First-principles data

lanarkite (Pb2O(SO4)) by r2SCAN (remark: without LO-TO splitting) => top zone-centre optical mode 1091 cm-1
Sr5SnTe6 (C2/m) by r2SCAN+rVV10 (remark: without LO-TO splitting) => top zone-centre optical mode 147 cm-1
BaOsF6 (R-3) by r2SCAN (remark: has imaginary modes; without LO-TO splitting) => top zone-centre optical mode 623 cm-1
Mg(VO)2(PO4)2 (C2/m) by r2SCAN+U (remark: without LO-TO splitting) => top zone-centre optical mode 1178 cm-1
ZnNiFe4O8 (R3m) by r2SCAN+U (remark: without LO-TO splitting) => top zone-centre optical mode 684 cm-1
delta′-SrSiO3 (P21/c) by r2SCAN (remark: without LO-TO splitting) => top zone-centre optical mode 1069 cm-1
Li4FeN2 (P-1) by r2SCAN (remark: without LO-TO splitting) => top zone-centre optical mode 764 cm-1
GaTaO4 (Pnc2) by r2SCAN (remark: without LO-TO splitting) => top zone-centre optical mode 869 cm-1
PtIn (C2/m) by r2SCAN (remark: without LO-TO splitting) => top zone-centre optical mode 210 cm-1
Na2P2S6 (P21/m) by r2SCAN (remark: without LO-TO splitting) => top zone-centre optical mode 672 cm-1
ordered Mg0.2Hg0.4Cd0.4Te (I-4m2) by r2SCAN+rVV10 (remark: without LO-TO splitting) => top zone-centre optical mode 269 cm-1
BaCuTeO6 (P312) by r2SCAN (remark: without LO-TO splitting) => top zone-centre optical mode 684 cm-1